Calculated properties

Q: What does LDA (CP2K, on a learned potential's structure, mesh ang: 28, transmission mesh ang: 130) give for Σ9(221) Mo GB + O_Mo (loose site)?
A: The resistance-area product is 1.092 fΩ m².

Q: What does LDA (CP2K, unrelaxed, basis: double-ζ polarised, mesh ang: 28, transmission mesh ang: 130) give for a Σ19 grain boundary in copper with boundary plane (331)?
A: The resistance-area product is 0.205 fΩ m².

Task: estimate the HSE06 with spin–orbit coupling result for the B-on-Si defect in atomic layer 3 (site 1, next to 4 Si atoms) of the Si/amorphous Ti₀.₅₀Si₀.₅₀ junction, sample 11.
Answer: segregation energy relative to the bulk -0.99 eV and change in n-type Schottky barrier height 0.360 eV

Task: estimate the r2SCAN (VASP, unrelaxed, k points: 4) result for the As_Ge substitutional defect with 5 Ti, 1 Ge and 1 Si neighbours in the a-Ti₀.₃₃(Si,Ge)0.67 contact layer on Si₀.₅Ge₀.₅ (site 5 of sample 2).
Answer: segregation energy relative to the bulk -1.05 eV and change in n-type Schottky barrier height -0.053 eV

Task: estimate the r²SCAN result for P substituting for Ge in an amorphous Ti₀.₅₀(Si,Ge)0.50 contact film on Si₀.₅Ge₀.₅ (sample 7, site 3, 1 Ti and 3 Si neighbors).
Answer: V_doped − V_undoped -5.46 Å³, energy remaining after the dopant is removed -9e-05 eV and size of the volume change retained after the dopant is taken out 0.13 Å³

Q: What does r²SCAN give for a (20-23) Ru grain boundary containing one O atom in each of interstitial voids 1 and 2?
A: The excess volume per unit grain boundary area is 0.671 Å and the resistance-area product is 1.028 fΩ m².

Task: estimate the HSE06 with spin–orbit coupling result for As in a void on the film side of the a-Ti₀.₅₀Si₀.₅₀/Si interface (sample 23, site 1, coordinated by 4 Ti and 3 Si).
Answer: segregation energy relative to the bulk -1.30 eV and change in n-type Schottky barrier height -0.04 eV

Task: estimate the HSE06 (VASP, on relaxed structures, cutoff ev: 550, fock grid: Normal, force limit: 0.02, mesh: 3) result for H migration in charge state +1 along the Si⁰–Si²⁺–O path at the Si(001)/SiO₂ interface (model A, entry 20, Si–Si bond length 2.36 Å, Si–O–Si bond angle 139°).
Answer: diffusion barrier 0.97 eV

Q: What does r2SCAN (CP2K, on a learned potential's structure, mesh ang: 28, transmission mesh ang: 130) give for a Σ9(221) CSL boundary in molybdenum in its second atomic arrangement?
A: The resistance-area product is 0.909 fΩ m².

Q: What does HSE06 (CP2K, on relaxed structures, force limit: 0.15, mesh: 1, spin orbit: False) give for Ga migration along the Si⁰–Si³⁺–O path at the Si(110)/SiO₂ interface (model A, entry 34, Si–Si = 2.42 Å, Si–O–Si = 143°)?
A: The diffusion barrier is 1.74 eV.

Task: estimate the r²SCAN result for a (11-24) GB in Ru with S inserted in interstice 2.
Answer: segregation energy normalised per defect -1.99 eV, grain boundary energy 0.95 J/m², excess volume per unit grain boundary area 0.715 Å and resistance-area product 0.832 fΩ m²

Task: estimate the r²SCAN result for C for Si in plane 2 (site 3, with 1 Ti and 4 Si as neighbours) at a contact of amorphous Ti0.50Si0.50 on Si, sample 4.
Answer: V_doped − V_undoped -20.3 Å³, energy remaining after the dopant is removed 0.00055 eV and size of the volume change retained after the dopant is taken out 0.0052 Å³

Task: estimate the r²SCAN result for a Σ11(332) grain boundary in Cu with S in hole 3.
Answer: excess volume per unit grain boundary area 0.660 Å and resistance-area product 0.477 fΩ m²

Q: What does r2SCAN (our DFT code, free layers: 2, k points: 12, layers: 4) give for oxygen on a monolayer of Tc on Ir(111) at +4.5% strain?
A: The E_ads(O) at 1/4 ML is -4.20 eV and the oxygen adsorption energy for the coverage step from 1/4 to 1/2 ML is -3.84 eV.

Task: estimate the HSE06 result for the Si jump along O-Si⁴⁺-O around site 1 of the -0.1%-strained Si(001)/SiO₂ interface model B (Si-O-Si bond angles of 123° and 150°).
Answer: formation energy E_f relative to the atom in bulk crystalline Si 4.01 eV, hop reaction energy (EFS − EIS) -1.20 eV and diffusion barrier 0.12 eV

Task: estimate the r2SCAN (CP2K, on a learned potential's structure, mesh ang: 28, transmission mesh ang: 130) result for the N-doped Rh Σ11(113) GB (interstitial site 1).
Answer: resistance-area product 0.531 fΩ m²

Task: estimate the r²SCAN result for Ga for Si in plane 3 (site 1, with 4 Si as neighbours) at a contact of amorphous Ti0.33Si0.67 on Si, sample 2.
Answer: V_doped − V_undoped -1.76 Å³, energy remaining after the dopant is removed 0.00031 eV and size of the volume change retained after the dopant is taken out 0.18 Å³

Task: estimate the HSE06 (VASP, on relaxed structures, arrangements: 6, cutoff ev: 600, fock grid: Normal, force limit: 0.015) result for O hopping along O-Si⁴⁺-O at a Si(001)/SiO2 interface, model B (around 12: Si-O-Si 138° and 133°) at +2.0% strain.
Answer: hop reaction energy (EFS − EIS) -0.470 eV

Task: estimate the r²SCAN result for a (10-12) GB in Ru with C inserted in interstice 2.
Answer: segregation energy normalised per defect -0.96 eV, grain boundary energy 0.11 J/m² and excess volume per unit grain boundary area 0.364 Å

Task: estimate the r2SCAN (VASP, free layers: 2, k points: 12, layers: 4) result for O₂/V(110) (clean surface).
Answer: ΔE‡(O₂ dissociation) 0.00 eV, energy change on dissociative chemisorption of O₂ -10.79 eV and surface work function φ prior to O₂ adsorption 4.93 eV

Q: What does HSE06 (CP2K, on relaxed structures) give for phosphorus migrating along Si⁰-Si¹⁺-O at a thick interface between (001)-oriented silicon and SiO₂ (structure G, entry no. 26, 2.33 Å Si-Si bond, 137° Si-O-Si angle)?
A: The hop reaction energy (EFS − EIS) is -0.890 eV.

Q: What does CCSD(T) (Psi4, jul-cc-pV(D+d)Z) give for the AlH insertion step at the H₃CH₂Si–OH bond?
A: The insertion barrier height is 23.20 kJ mol⁻¹.

Task: estimate the r2SCAN (VASP, relaxed, arrangements: 3) result for Na hopping along O-Si⁴⁺-O in amorphous SiO2, model D (around 18: Si-O-Si 116° and 148°).
Answer: formation energy E_f relative to the atom in bulk crystalline Si -2.07 eV

Task: estimate the HSE06 with spin–orbit coupling result for In for Si in the film (site 10, with 4 Ti and 3 Si as neighbours) at a contact of amorphous Ti0.50Si0.50 on Si, wide sample 10.
Answer: segregation energy relative to the bulk -1.71 eV and change in n-type Schottky barrier height -0.021 eV

Q: What does CCSD(T) (PySCF, jul-cc-pV(D+d)Z) give for F₂(HO)Si–OH?
A: The net energy change for the reaction with atomic F is -1.069 eV.